{"formula": "Cl6 In1 Na2 Sc1", "sg": "R3", "xc": "PET-OMat-S (machine-learned potential)", "shear modulus (Hill average) [GPa]": 6.92, "Young's modulus (Hill average) [GPa]": 18.43, "elastic constant C11 [GPa]": 28.41, "elastic constant C12 [GPa]": 14.53, "elastic constant C13 [GPa]": 13.08, "elastic constant C33 [GPa]": 25.86}
{"formula": "BeAl2Te3Se", "sg": "P1", "case": "+3% uniaxial strain along [100], other dimensions held", "xc": "GGA-PBEsol", "lowest optical phonon at the zone centre (negative if imaginary) [cm⁻¹]": 72.44, "mean electronic relative permittivity": 7.841, "long-wavelength refractive index (mean over directions)": 2.800}
{"formula": "Ag1 Au3 Hf2", "sg": "P4mm", "xc": "GGA-PBEsol", "Drude plasma energy (mean over directions) [eV]": 2.468, "Drude plasma energy (in the basal plane) [eV]": 2.623, "Drude plasma energy (along c) [eV]": 2.124, "resistivity times mean free path, ρλ (mean over directions) [10⁻¹⁶ Ω m²]": 28.25, "resistivity times mean free path, ρλ (in the basal plane) [10⁻¹⁶ Ω m²]": 23.88, "resistivity times mean free path, ρλ (along c) [10⁻¹⁶ Ω m²]": 44.54}
{"formula": "ReFePd", "sg": "P3m1", "xc": "GGA-PBEsol", "remark": "not the ground state; doubtful", "elastic Debye temperature [K]": 420.4}
{"formula": "S3 Se1 Sn1 Ti1", "sg": "Cm", "xc": "HSE", "remark": "doubtful: it includes the strain energy of another functional's geometry", "energy of formation [eV/atom]": -0.85}
{"formula": "Ni1 Ti1 Zr1", "sg": "I4mm", "xc": "r²SCAN", "density of states within about 0.2 eV of the Fermi level [states/eV per atom]": 1.119, "mean Fermi velocity [10⁵ m/s]": 2.391, "Drude plasma energy (mean over directions) [eV]": 3.888, "Drude plasma energy (in the basal plane) [eV]": 4.063, "Drude plasma energy (along c) [eV]": 3.513, "resistivity times mean free path, ρλ (mean over directions) [10⁻¹⁶ Ω m²]": 10.80}
{"formula": "2H-silver aluminum oxide", "xc": "LDA", "remark": "doubtful: it includes the strain energy of another functional's geometry", "energy of formation [eV/atom]": -2.26}
{"formula": "B4 Ti1 Y1", "sg": "P6/mmm", "xc": "LDA (VWN)", "density of states within about 0.2 eV of the Fermi level [states/eV per atom]": 0.268}
{"formula": "Ag1 At4 In1", "sg": "I-4", "case": "ε_biax = +0.8% in the (001) plane", "xc": "r2SCAN0+SOC", "calculated band gap [eV]": 2.11}
{"formula": "O6 Ti1 V3", "sg": "R3", "xc": "r²SCAN", "density [g/cm³]": 4.840, "mean distance to the nearest neighbour [Å]": 1.963, "lattice constant a [Å]": 5.013, "lattice constant c [Å]": 14.03, "mean distance from the Ti site to its 6 nearest neighbours [Å]": 2.004}
{"formula": "ScO2 (scandium dioxide)", "sg": "C2/m", "case": "ε = +3% along [100], all other strain components zero", "xc": "r2SCAN0", "calculated band gap [eV]": 6.29}
{"formula": "BaZnAl3", "sg": "I4mm", "xc": "r²SCAN", "resistivity from phonons at 300 K (in the basal plane) [μΩ cm]": 18.37, "resistivity from phonons at 300 K (along c) [μΩ cm]": 42.93, "electron-phonon coupling constant λ": 0.407, "electrons' mean free path at 300 K [nm]": 9.006}
{"formula": "Cl2 Cs1 Cu2 I1", "sg": "P21/m", "xc": "HSE", "energy of formation [eV/atom]": -1.10}
{"formula": "SrO (strontia)", "sg": "P42/mnm", "case": "same cell size and shape as BaO", "xc": "evGW0@r2SCAN", "calculated smallest direct gap [eV]": 3.646, "lab value": "unstrained SrO (NaCl structure, Fm-3m): smallest direct gap = 5.79 eV (2 K, at X)"}
{"formula": "Cu1 Ni1 P1", "sg": "P4/nmm", "xc": "r²SCAN", "volume [Å³/atom]": 12.0}
{"formula": "Ca1 Mg1 O2 Rh2", "sg": "Fmmm", "xc": "MS-PBEl", "energy of formation [eV/atom]": -0.94}
{"formula": "Cd3 S4 Sb2 Te2", "sg": "R-3m", "xc": "r²SCAN", "calculated smallest direct gap [eV]": 1.207}
{"formula": "Mg3ZnGa2Al3", "sg": "P-62m", "xc": "HSE", "density of states within about 0.2 eV of the Fermi level [states/eV per atom]": 0.265}
{"formula": "Sc2C (discandium carbide)", "sg": "P-3m1", "xc": "optPBE-vdW", "density of states within about 0.2 eV of the Fermi level [states/eV per atom]": 0.916, "mean Fermi velocity [10⁵ m/s]": 1.999}
{"formula": "La1 Mo1 N3", "sg": "Ama2", "xc": "GGA-PBEsol", "remark": "doubtful", "mean lattice thermal conductivity at 300 K [W/(m K)]": 2.043, "mean lattice thermal conductivity at 300 K with a single isotope of each element [W/(m K)]": 2.048}
{"formula": "Cs2 I3 K1", "sg": "P-3m1", "xc": "HSE03", "calculated band gap [eV]": 4.57}
{"formula": "Ac2 H4 S2 Sr1", "sg": "I4/mmm", "xc": "r2SCAN+D3(BJ)-ATM", "static permittivity": 13.0}
{"formula": "CaZn3O4", "sg": "P-4m2", "xc": "GGA-PBEsol", "hole mass (harmonic mean over directions) [m_e]": 1.769, "shear modulus (Hill average) [GPa]": 24.00, "Young's modulus (Hill average) [GPa]": 67.67, "elastic constant C11 [GPa]": 195.6, "elastic constant C12 [GPa]": 77.40}
{"formula": "Nb1 O4 Ti1", "sg": "I-4m2", "case": "-2% strain applied along the [001] axis", "xc": "SevenNet-0 (machine-learned potential)", "lowest optical phonon at the zone centre (negative if imaginary) [cm⁻¹]": 75.79}